Simulation summary

1. a shorted capacitor of polar (Pca21) Hf0.5Zr0.5O2 (111) between Rh(111) electrodes, 6 cation planes thick, ordered alloy, fcc Rh strained to fit the film, abrupt single-domain model, polarization counted from cubic fluorite, with 1 O added for each outermost cation at its top interface, polarized toward the top interface: r2SCAN+rVV10 (remark: not checked against measurements) shift of the top interface's electron barrier from the stoichiometric interface's 0.80 eV
2. shorted FeCAP made of (111)-oriented Pca21 ZrO₂ and Ru(0001) electrodes, 6 cation planes thick, hcp Ru strained to fit the film, abrupt single-domain model, polarization counted from cubic fluorite, with 1/2 O removed and 1/2 F added for each outermost cation at its top interface, polarized away from the top interface: PBEsol on r2SCAN+rVV10 geometries (remark: not checked against measurements) shift of the top interface's electron barrier from the stoichiometric interface's -0.21 eV
3. shorted parallel-plate capacitor made of (0001)-oriented WZ Al₀.₆₇Sc₀.₃₃N and (111)-oriented, titanium-terminated TiN electrodes, 8 cation planes thick, ordered alloy with zigzag chains of the rarer cation, rock-salt TiN strained to fit the film, abrupt single-domain model, with Hf in place of all the outermost cations at its top interface, polarized away from the top interface: RPBE on r2SCAN+rVV10 geometries (remark: not checked against measurements; the electrode is strained by up to 5.6%) shift of the top interface's electron barrier from the stoichiometric interface's 0.01 eV
4. short-circuited TaN(111)/Hf₀.₅Zr₀.₅O₂(001)/TaN(111) capacitor with a polar Pca2_1 film and Ta-terminated electrodes, 8 cation planes thick, ordered alloy, rock-salt TaN strained to fit the film, abrupt single-domain model, polarization counted from cubic fluorite, with 1/2 O added for each outermost cation at its top interface, polarized toward the top interface: PBEsol on r2SCAN+rVV10 geometries (remark: not checked against measurements; an electrode reconstructed; an electrode reconstructed in the reference capacitor) shift of the top interface's electron barrier from the stoichiometric interface's -0.64 eV
5. a shorted capacitor of polar (Pca21) Hf0.5Zr0.5O2 (111) between Pt(111) electrodes, 6 cation planes thick, ordered alloy, fcc Pt strained to fit the film, abrupt single-domain model, polarization counted from cubic fluorite, with 1/2 H added for each outermost cation at its top interface, polarized toward the top interface: LDA on r2SCAN+rVV10 geometries (remark: not checked against measurements; an electrode reconstructed; an electrode reconstructed in the reference capacitor) shift of the top interface's electron barrier from the stoichiometric interface's -0.22 eV
6. short-circuited TiN(111)/Hf₀.₅Zr₀.₅O₂(001)/TiN(111) capacitor with a polar Pca2_1 film and Ti-terminated electrodes, 8 cation planes thick, ordered alloy, rock-salt TiN strained to fit the film, single domain, polarization counted from cubic fluorite, with Ge in place of all the outermost cations at its top interface, polarized toward the top interface: r2SCAN+rVV10 (remark: not checked against measurements; an interface reacted; the reference film became distorted at an interface) shift of the top interface's electron barrier from the stoichiometric interface's 1.34 eV
7. a shorted capacitor of polar (Pca21) Hf0.5Zr0.5O2 (001) between Si-ended CoSi2(001) electrodes, 8 cation planes thick, ordered alloy, fluorite-type CoSi2 strained to fit the film, abrupt single-domain model, polarization counted from cubic fluorite, with 1/2 N added for each outermost cation at its top interface, polarized away from the top interface: RPBE on r2SCAN+rVV10 geometries (remark: not checked against measurements; the electrode is strained by up to 5.1%) shift of the top interface's electron barrier from the stoichiometric interface's -0.31 eV
8. a shorted capacitor of tetragonal (P4mm) BaTiO3 (001) between Pt(001) electrodes, 17 cation planes thick, ending in BaO, fcc Pt strained to fit the film, abrupt single-domain model, with Sr in place of all the outermost cations at its top interface, polarized toward the top interface: PBEsol on r2SCAN+rVV10 geometries (remark: not checked against measurements) shift of the top interface's electron barrier from the stoichiometric interface's -0.45 eV
9. short-circuited RuAl(110)/Hf₀.₅Zr₀.₅O₂(001)/RuAl(110) capacitor with a ferroelectric Pca2_1 film, 8 cation planes thick, ordered alloy, CsCl-type RuAl strained to fit the film, abrupt single-domain model, polarization counted from cubic fluorite, with 1/2 O removed for each outermost cation at its top interface, polarized toward the top interface: PBEsol on r2SCAN+rVV10 geometries (remark: not checked against measurements) shift of the top interface's electron barrier from the stoichiometric interface's -0.04 eV